DFT-PBE predicts that monoclinic ZrTa₃C₄ (P2₁/m, monoclinic) has a compression modulus of 297 GPa.

DFT-PBE predicts that tetragonal NbRu₂Al (P4/mmm, tetragonal) has a compression modulus of 222 GPa.

DFT-PBEsol gives monoclinic Mg₂Hg₂SeTe₃ (Pm, monoclinic) a compression modulus of 40 GPa.

PBE+D3(BJ) gives monoclinic Tl₃AlGa₂Se₅Te (Cm, monoclinic) a compression modulus of 27 GPa.

PET-OMat-S (machine-learned potential) predicts that trigonal Ba₂SrSi₆ (P3̄m1, trigonal) has a compression modulus of 52 GPa.

PET-OMat-S+D3(BJ) (machine-learned potential) predicts that rhombohedral Zn₂NCl (R3m, rhombohedral) has a compression modulus of 47 GPa.

PET-OMat-S+D3(BJ) (machine-learned potential) predicts that monoclinic AgGaBr₄ (C2/m, monoclinic) has a compression modulus of 21 GPa.

MACE-MPA-0+D3(BJ) (machine-learned potential) predicts that monoclinic Hf₂TiZrS₈ (P2/m, monoclinic) has a compression modulus of 45 GPa.

Stillinger-Weber (force field) predicts that cubic Cd₄Te₃S (P4̄3m, cubic) has a compression modulus of 46 GPa.

SevenNet-0 (machine-learned potential) predicts that monoclinic Pd₃IrCo₆ (Pm, monoclinic) has a compression modulus of 170 GPa.

DFT-PBE predicts that rhombohedral Y₂AlGaO₆ (R3̄, rhombohedral) (remark: doubtful: the cell is unstable against strain in DFT) has a compression modulus of 172 GPa.

PET-OMAD-S (machine-learned potential) predicts that trigonal In₂AsSb (P3m1, trigonal) has a compression modulus of 45 GPa.

DFT-PBE predicts that monoclinic MgCd₂ZnSO₃ (Pm, monoclinic) has a compression modulus of 77 GPa.

PET-OMAD-S (machine-learned potential) predicts that zinc-blende gallium monoarsenide has a compression modulus of 64 GPa. In the lab, GaAs (F-43m) shows a bulk modulus of 74.8 GPa (zincblende).

PET-OMAD-S+D3(BJ) (machine-learned potential) gives monoclinic Al₅In₃Ga₂As₁₀ (Pm, monoclinic) a compression modulus of 67 GPa.

SevenNet-0 (machine-learned potential) gives Zn3S2Te (R3) a compression modulus of 56 GPa.

PET-MAD-S 1.6 (machine-learned potential) predicts that rhombohedral Ba₄SrAl₉ (R3m, rhombohedral) has a compression modulus of 39 GPa.

PET-MAD-S 1.6 (machine-learned potential) gives orthorhombic Na₉Sb₂P (Immm, orthorhombic) a compression modulus of 22 GPa.

PET-MAD-S 1.6 (machine-learned potential) gives orthorhombic W₂MoS₃O₆ (Cmmm, orthorhombic) a compression modulus of 125 GPa.

MACE-MPA-0 (machine-learned potential) gives monoclinic W₄FeCoB₄ (C2/m, monoclinic) a compression modulus of 390 GPa.

DFT-r2SCAN predicts that hexagonal CrMoCN (P6̄m2, hexagonal) has a compression modulus of 361 GPa.

PET-OMAD-S+D3(BJ) (machine-learned potential) gives monoclinic Hf₂ZrSSe₅ (Cm, monoclinic) a compression modulus of 43 GPa.

PET-OMat-S (machine-learned potential) gives monoclinic Zr₂Ti₃MoN₆ (Cm, monoclinic) a compression modulus of 251 GPa.

DFT-PBE gives monoclinic YScIn₂N₄ (Cm, monoclinic) a compression modulus of 164 GPa.

SevenNet-l3i5 (machine-learned potential) predicts that rhombohedral Lu₆AlGaO₁₂ (R3̄, rhombohedral) has a compression modulus of 164 GPa.

PET-MAD-S 1.6 (machine-learned potential) predicts that monoclinic ScInAl₆N₈ (Cm, monoclinic) has a compression modulus of 178 GPa.

SevenNet-0 (machine-learned potential) predicts that rhombohedral Cu₂Ti₃CrS₈ (R3̄m, rhombohedral) has a compression modulus of 90 GPa.

MACE-MPA-0 (machine-learned potential) predicts that L12 Ag₃Au (Pm3̄m, cubic) has a compression modulus of 92 GPa.

DFT-PBE gives monoclinic Ga₃AlB₂P₆ (Cm, monoclinic) a compression modulus of 96 GPa.

MACE-MPA-0 (machine-learned potential) gives monoclinic MgCd₂ZnS₃O (Pm, monoclinic) a compression modulus of 48 GPa.

DFT (LDA) predicts that AgInSe2 (P3m1) has a compression modulus of 57 GPa. Measurements on AgInSe2 (chalcopyrite, I-42d) find a bulk modulus of 42 GPa.

DFT-PBE gives orthorhombic AuCuSn₂ (Pnnm, orthorhombic) a compression modulus of 75 GPa.